{"formula": "orthorhombic BeSiN2", "sg": "Pna2_1, orthorhombic", "case": "substitutional Ti on the Si site (Ti_{Si}), 1 out of 8", "xc": "HSE06 hybrid DFT", "computed maximum gap around the Fermi energy [eV]": 5.205, "computed E_LUMO − E_HOMO [eV]": 5.205}
{"formula": "2H-TaS2", "sg": "P63/mmc", "case": "La substituting for Ta, 1 in 8", "xc": "r2SCAN meta-GGA", "remark": "doubtful: it includes the strain energy of another functional's geometry", "ΔE_sub [eV]": 0.83}
{"formula": "pyrite-type PbO2", "sg": "Pa-3, cubic", "case": "substitutional Se on the O site (Se_{O}), 1 out of 16", "xc": "MS1", "remark": "doubtful: it includes the strain energy of another functional's geometry", "ΔE_sub [eV]": 3.01}
{"formula": "NpB12", "sg": "Fm-3m", "case": "(001) surface, 3.7 Å film", "xc": "v2-sregTM", "electron work function [eV]": 5.97}
{"formula": "A15 V3Co", "case": "substitutional Rh on the Co site (Rh_{Co}), 1 out of 8", "xc": "DFT (PBEsol)", "density of states within about 0.4 eV of the Fermi energy [states/eV per atom]": 1.028}
{"formula": "Cs2HgClBr3", "sg": "Immm, orthorhombic", "case": "(100) surface plane, 10.9 Å thin film", "xc": "HSE06 hybrid DFT", "ionisation energy [eV]": 5.84}
{"formula": "MgSc3Fe2", "sg": "P4/mmm, tetragonal", "case": "(110) surface plane, 6.6 Å thin film", "xc": "DFT (PBEsol)", "electron work function [eV]": 3.76}
{"formula": "KGaTe2", "sg": "C2/m, monoclinic", "xc": "DFT (PBEsol)", "density of states within about 0.4 eV of the Fermi energy [states/eV per atom]": 0.338}
{"formula": "FePt4Ni3", "sg": "P4mm, tetragonal", "case": "neutral antisite Fe on the Pt sublattice (Fe_{Pt}) (next to 4 Fe, 4 Ni and 4 Pt), 32-atom cell, chemical potentials of the pure elements", "xc": "PET-OMat-S (machine-learned potential)", "energy of formation [eV]": 0.00}
{"formula": "CuInS2", "sg": "R3m, rhombohedral", "case": "neutral antisite Cu on the In sublattice (Cu_{In}), 28-atom supercell", "xc": "r2SCAN meta-GGA", "computed E_LUMO − E_HOMO [eV]": 0.000}
{"formula": "ordered Mg1.5Cd0.5SnO4", "sg": "C2/m, monoclinic", "case": "neutral vacancy on the Sn sublattice (V_{Sn}), 28-atom supercell", "xc": "TPSS", "computed maximum gap around the Fermi energy [eV]": 1.423, "computed E_LUMO − E_HOMO [eV]": 0.000}
{"formula": "HfTaVSi6", "sg": "P2, monoclinic", "xc": "DFT (PBEsol)", "density of states within about 0.4 eV of the Fermi energy [states/eV per atom]": 0.293}
{"formula": "BaMnPtO6", "sg": "P312, trigonal", "xc": "DFT (PBEsol)", "bulk elastic modulus [GPa]": 100}
{"formula": "V6CrOs3Ru2", "sg": "Immm", "xc": "HSE06 hybrid DFT", "computed energy band gap [eV]": 0.00}
{"formula": "MgSc3Pd2", "sg": "P4/mmm, tetragonal", "case": "(110) surface plane, 7.1 Å thin film", "xc": "r2SCAN meta-GGA", "⟨dNN⟩ [Å]": 2.795, "z_max − z_min of the slab's atomic positions [Å]": 4.975, "shortest interatomic contact [Å]": 2.640}
{"formula": "ordered Hf0.5Zr0.5S0.5Se1.5", "case": "neutral vacancy on the Zr sublattice (V_{Zr}) in a sheet, 48-atom supercell", "xc": "r2SCAN meta-GGA", "remark": "doubtful", "ionisation energy [eV]": 6.15}
{"formula": "RbCuTe3", "sg": "C2/c, monoclinic", "case": "(001) surface plane, 15.4 Å thin film", "xc": "vdW-DF3-opt2", "electron work function [eV]": 4.90}
{"formula": "BaAuGa", "sg": "P2_13, cubic", "case": "(001) surface plane, 6.9 Å thin film", "xc": "HISS", "remark": "doubtful: the gap is so narrow that the bands may be crossed or inverted", "computed energy band gap [eV]": 0.12}
{"formula": "SrSn2Te3", "sg": "C2/m, monoclinic", "case": "substitutional P on the Te site (P_{Te}) (site 1 of 2), 1 out of 15", "xc": "r²SCAN-L", "remark": "doubtful: it includes the strain energy of another functional's geometry", "ΔE_sub [eV]": 1.42}
{"formula": "MgGa2SnN4", "sg": "Pmm2, orthorhombic", "xc": "DD-RSH-CAM", "absorption edge at α = 10 μm⁻¹ [eV]": 3.408, "reflectance (589 nm) [%]": 18.17, "index of refraction n for 589 nm light": 2.477, "589 nm extinction coefficient": 0.135, "index of refraction n for 193 nm light": 2.655, "193 nm extinction coefficient": 0.924}
{"formula": "Zr4Zn2In5", "sg": "P2/m", "case": "Hg substituting for Zn, 16.7% Hg", "xc": "HSE12s", "density of states within about 0.4 eV of the Fermi energy [states/eV per atom]": 0.354}
{"formula": "CuAsO2", "sg": "P-1", "case": "sheet, 1 layer", "xc": "LDA+U", "direction-averaged hole mass mh (harmonic mean) [m_0]": 0.859}
{"formula": "Ca2CdSb2", "sg": "Pnma, orthorhombic", "case": "(010) surface plane, 9.2 Å thin film", "xc": "WC", "remark": "doubtful: it includes the strain energy of another functional's geometry", "E_surf [J m-2]": 0.89}
{"formula": "YGa3N4", "sg": "Pmm2", "xc": "r2SCAN meta-GGA", "atomic volume [A^3/atom]": 12.9}
{"formula": "InSn3Bi", "sg": "P2_1/m, monoclinic", "xc": "DFT (PBEsol)", "bulk elastic modulus [GPa]": 46}
{"formula": "MgNi4Al8", "sg": "C2/m, monoclinic", "case": "neutral antisite Mg on the Ni sublattice (Mg_{Ni}), 26-atom supercell", "xc": "HSE06 hybrid DFT", "density of states within about 0.4 eV of the Fermi energy [states/eV per atom]": 0.236}
{"formula": "SrZnGe", "sg": "P-6m2, hexagonal", "xc": "r²SCAN+D3(BJ)", "computed energy band gap [eV]": 0.00}
{"formula": "fluorite-type PtSn2", "sg": "Fm-3m", "xc": "DFT (PBEsol)", "density of states within about 0.2 eV of the Fermi energy [states/eV per atom]": 0.348, "mean carrier speed at the Fermi energy [10⁵ m/s]": 8.784}
{"formula": "AgSO4", "sg": "I-4", "xc": "DFT (PBEsol)", "density of states within about 0.2 eV of the Fermi energy [states/eV per atom]": 0.618}
{"formula": "RhNiCu2", "sg": "R-3m, rhombohedral", "case": "(11-20) surface plane, 7.7 Å thin film", "xc": "DFT (PBEsol)", "density of states within about 0.2 eV of the Fermi energy [states/eV per atom]": 1.156, "spin polarisation near the Fermi level [%]": -34.30, "largest on-site spin moment [μ_B]": 0.581}
{"formula": "B4AlSb3As2", "sg": "Imm2, orthorhombic", "xc": "SCAN", "density of states within about 0.4 eV of the Fermi energy [states/eV per atom]": 0.076}
{"formula": "LaAgF4", "sg": "P4/mmm, tetragonal", "xc": "r²SCAN+D3(BJ)", "formation energy per atom [eV/atom]": -3.33}